| crystal | space group | functional | remark | result |
|---|---|---|---|---|
| BCuSSe | I2₁2₁2₁ | DFT-r2SCAN | signs depend on the cell's orientation | NLO coefficient d14 -12.6 pm/V |
| Al₅As₃S₃ | Pmm2 | DFT-r2SCAN | signs depend on the cell's orientation | NLO coefficient d31 13.0 pm/V; NLO coefficient d32 -12.6 pm/V; NLO coefficient d33 4.25 pm/V |
| ClFO₇Pb₂Se₂Ti | P2₁ | DFT-r2SCAN | signs depend on the cell's orientation | NLO coefficient d23 1.88 pm/V; NLO coefficient d22 1.52 pm/V; NLO coefficient d14 -0.75 pm/V; NLO coefficient d16 -0.03 pm/V |
| alpha-germanium nitride | - | DFT-r2SCAN | signs depend on the cell's orientation | NLO coefficient d31 -1.68 pm/V; NLO coefficient d11 1.65 pm/V; NLO coefficient d33 1.15 pm/V |
| ordered Cd₀.₅Zn₀.₅Se | Cm | DFT-r2SCAN | signs depend on the cell's orientation | NLO coefficient d11 28.9 pm/V; NLO coefficient d32 -22.8 pm/V; NLO coefficient d13 -17.8 pm/V; NLO coefficient d33 15.6 pm/V; NLO coefficient d31 12.0 pm/V; NLO coefficient d12 -11.3 pm/V |
| Ga2Te3 | I41md | DFT-r2SCAN | signs depend on the cell's orientation | NLO coefficient d33 10.4 pm/V; NLO coefficient d31 -7.62 pm/V |
| O₅SeSr₂ | I4mm | DFT-r2SCAN | signs depend on the cell's orientation | NLO coefficient d31 0.62 pm/V; NLO coefficient d33 -0.58 pm/V |
| Cu₃S₃TaTe | R3m | DFT-r2SCAN | signs depend on the cell's orientation | NLO coefficient d33 13.2 pm/V; NLO coefficient d31 -12.2 pm/V; NLO coefficient d22 -1.21 pm/V |
| ordered Sr₀.₅Ca₀.₅AlSiN₃ | P1 | DFT-r2SCAN | signs depend on the cell's orientation | NLO coefficient d11 3.40 pm/V; NLO coefficient d12 -1.82 pm/V; NLO coefficient d13 -1.02 pm/V; NLO coefficient d31 0.68 pm/V; NLO coefficient d16 0.35 pm/V; NLO coefficient d22 0.33 pm/V |
| AsMgSbSr₂ | Cmc2₁ | DFT-r2SCAN | signs depend on the cell's orientation | NLO coefficient d32 -6.45 pm/V; NLO coefficient d31 3.10 pm/V; NLO coefficient d33 -2.71 pm/V |
| ordered HfSe₁.₅S₁.₅ | Pm | DFT-r2SCAN | signs depend on the cell's orientation | NLO coefficient d11 -75.0 pm/V; NLO coefficient d31 8.98 pm/V; NLO coefficient d33 5.11 pm/V; NLO coefficient d13 4.01 pm/V; NLO coefficient d32 -1.93 pm/V; NLO coefficient d12 -0.79 pm/V |
| aluminum thiophosphate | P222 | DFT-r2SCAN | signs depend on the cell's orientation | NLO coefficient d14 -0.73 pm/V |